First-principles data

Compound, System, Theory, Remark, Thermodynamic threshold energy at 0 K [eV]
gas-phase dissociative electron attachment e⁻ + TiMe2 → TiMe + CH3⁻, -, CCSD(T)//ωB97X-D3(BJ), not checked against measurements, 2.75
gas-phase dissociative electron attachment e⁻ + BH2(NMe2) → BH(NMe2) + H⁻, -, r²SCAN-D4//ωB97X-D3(BJ), not checked against measurements, 3.62
the gas-phase ion-pair formation e⁻ + TiCp(NH2) → Ti(NH2)⁺ + Cp⁻ + e⁻, -, r²SCAN-D4//ωB97X-D3(BJ), not checked against measurements, 8.95
the gas-phase ion-pair formation e⁻ + nBu → CH3CH2CH2CH⁺ (rearranged) + H⁻ + e⁻, parent molecule: butyl radical, CCSD(T)//ωB97X-D3(BJ), not checked against measurements, 10.22
ion-pair production in the gas phase (e + CrCl2 → CrCl⁺ + Cl⁻ + e), -, CCSD(T)//ωB97X-D3(BJ), not checked against measurements, 8.60
the gas-phase dissociative electron attachment e⁻ + Ta(NMe2) → Ta + NMe2⁻, -, PBE0-D3(BJ)//ωB97X-D3(BJ), not checked against measurements; an atom's spin-orbit lowering may be too small, 3.17
the gas-phase dissociative ionization e⁻ + CH2NMe2 → CH3N(CH)CH3⁺ + H + 2 e⁻, parent molecule: dimethylaminomethyl radical, B2GP-PLYP-D3(BJ)//ωB97X-D3(BJ), not checked against measurements, 10.38
gas-phase dissociative electron attachment e⁻ + BMe(OH)2 → B(OH)2⁻ + CH3, -, CCSD(T)//ωB97X-D3(BJ), not checked against measurements, 3.91